DFT results

Y2PtAl [P4/mmm], (110) surface, 10.0 Å film / r²SCAN / density of states N(E) averaged over approximately E_F ± 0.2 eV: 0.582 states/eV per atom
Ta2BSe2 [R-3m], sheet, 2 layers / LDA (VWN) / density of states N(E) averaged over approximately E_F ± 0.2 eV: 0.360 states/eV per atom
HfZr5In4 [P4/mmm], (110) surface, 8.8 Å film / HISS / density of states N(E) averaged over approximately E_F ± 0.2 eV: 0.866 states/eV per atom
Pd₆La₂P, thin (0001)-oriented layer, ca. 11 Å thick, in the ordered crystal's own setting, outermost Pd sites occupied by Cu / WC / density of states N(E) averaged over approximately E_F ± 0.2 eV: 0.536 states/eV per atom
USbSe [P4/nmm, no. 129] / HSE06 / density of states N(E) averaged over approximately E_F ± 0.2 eV: 0.310 states/eV per atom / spin polarization ratio near the Fermi energy: 50.19 % / largest atomic spin magnetic moment: 2.551 μB [experimental value: ordered moment = 1.5 μB (ZrSiS type, for U)]
MoTa₇ (100) [I4/mmm, no. 139], 11.5 Å slab / HSE06 / density of states N(E) averaged over approximately E_F ± 0.2 eV: 0.928 states/eV per atom
LaZn4 [Cmcm] / HSE06 / density of states N(E) averaged over approximately E_F ± 0.2 eV: 0.443 states/eV per atom
Zr₃Fe₂Si₄ (010) [C2/m, no. 12], 3.9 Å slab / LDA / density of states N(E) averaged over approximately E_F ± 0.2 eV: 0.755 states/eV per atom
IrFe₄, thin (110)-oriented layer, approximately 9 Å thick, {310} in cubic notation, with molybdenum replacing the outermost iron / PBEsol / density of states N(E) averaged over approximately E_F ± 0.2 eV: 1.178 states/eV per atom / spin polarization ratio near the Fermi energy: -12.77 % / largest atomic spin magnetic moment: 2.561 μB
Ga₃ZnLa (001) [P2₁/m, no. 11], 17.1 Å slab / HISS / density of states N(E) averaged over approximately E_F ± 0.2 eV: 0.285 states/eV per atom
NiRhMo₂ [I4/mmm, no. 139] / rMS-RPBEl / density of states N(E) averaged over approximately E_F ± 0.2 eV: 0.918 states/eV per atom / average electron speed at the Fermi level: 3.514 10⁵ m/s
Pt₁₂W (001) [Im3̄, no. 204], 7.4 Å slab / r²SCAN / density of states N(E) averaged over approximately E_F ± 0.2 eV: 1.052 states/eV per atom
Ag₂Pt₇ [P3̄1m, no. 162] / r2SCAN+SOC / density of states N(E) averaged over approximately E_F ± 0.2 eV: 1.027 states/eV per atom
SnCuPt₄ [C2/m, no. 12] / HSE12s / density of states N(E) averaged over approximately E_F ± 0.2 eV: 0.334 states/eV per atom
TiWN [I41md] / v2-sregTM / density of states N(E) averaged over approximately E_F ± 0.2 eV: 0.521 states/eV per atom
Y3Pt2Ni [P4/mmm], (101) surface, 13.0 Å film / r2SCAN+rVV10 / density of states N(E) averaged over approximately E_F ± 0.2 eV: 0.666 states/eV per atom
Pd2NiTe6 [P-31m], (10-10) surface, 17.9 Å film / r2SCAN+rVV10 / density of states N(E) averaged over approximately E_F ± 0.2 eV: 0.463 states/eV per atom
In3Al2P5 [C2/m] / SOGGA / density of states N(E) averaged over approximately E_F ± 0.2 eV: 0.433 states/eV per atom
güggenite (Cu₂MgO₃), (010) face, 18.7 Å slab / PBEsol / density of states N(E) averaged over approximately E_F ± 0.2 eV: 0.473 states/eV per atom
NiPdCo [C2/m, no. 12] / r²SCAN / density of states N(E) averaged over approximately E_F ± 0.2 eV: 0.787 states/eV per atom / spin polarization ratio near the Fermi energy: -67.38 % / largest atomic spin magnetic moment: 2.126 μB
CoMgGe (100) [P4/nmm, no. 129], 9.6 Å slab / HISS / density of states N(E) averaged over approximately E_F ± 0.2 eV: 0.429 states/eV per atom
Ag₄TeSe₅ (110) [I4/m, no. 87], 12.3 Å slab / rMS-RPBEl / density of states N(E) averaged over approximately E_F ± 0.2 eV: 0.487 states/eV per atom
NpYSb₂ [P4/mmm, no. 123] / HSE06 / density of states N(E) averaged over approximately E_F ± 0.2 eV: 0.119 states/eV per atom / spin polarization ratio near the Fermi energy: 27.27 % / largest atomic spin magnetic moment: 3.739 μB
NiRh₂Ta [I4/mmm, no. 139] / mBEEF / density of states N(E) averaged over approximately E_F ± 0.2 eV: 1.031 states/eV per atom / average electron speed at the Fermi level: 3.060 10⁵ m/s
AgSr₂Ge₂ (001) [C2/m, no. 12], 9.8 Å slab / HSE06 / density of states N(E) averaged over approximately E_F ± 0.2 eV: 0.537 states/eV per atom
GaIn₂Te₂Se (100) [Imm2, no. 44], 8.4 Å slab / r²SCAN / density of states N(E) averaged over approximately E_F ± 0.2 eV: 0.402 states/eV per atom
RhCu2 [P-3m1] / r²SCAN / density of states N(E) averaged over approximately E_F ± 0.2 eV: 0.782 states/eV per atom / average electron speed at the Fermi level: 4.037 10⁵ m/s
Ni₂Fe [Cmcm, no. 63] / r2SCAN+rVV10 / density of states N(E) averaged over approximately E_F ± 0.2 eV: 0.643 states/eV per atom / spin polarization ratio near the Fermi energy: -56.58 % / largest atomic spin magnetic moment: 3.104 μB
AgCu9 [P4/mmm] / HSE06 / density of states N(E) averaged over approximately E_F ± 0.2 eV: 0.234 states/eV per atom
Al₅CuCo (112̄0) [R3m, no. 160], 4.2 Å slab / PBEsol / density of states N(E) averaged over approximately E_F ± 0.2 eV: 0.563 states/eV per atom / largest atomic spin magnetic moment: 1.400 μB
Al₆FeSi₂ (101̄0) [P6̄2m, no. 189], 17.3 Å slab / HSE06 / density of states N(E) averaged over approximately E_F ± 0.2 eV: 0.193 states/eV per atom
Ni₆Fe₅Ge, thin (001)-oriented layer, ca. 10 Å thick, in the ordered crystal's own setting, outermost Fe sites occupied by Mn / r²SCAN / density of states N(E) averaged over approximately E_F ± 0.2 eV: 0.594 states/eV per atom / spin polarization ratio near the Fermi energy: -51.02 % / largest atomic spin magnetic moment: 4.169 μB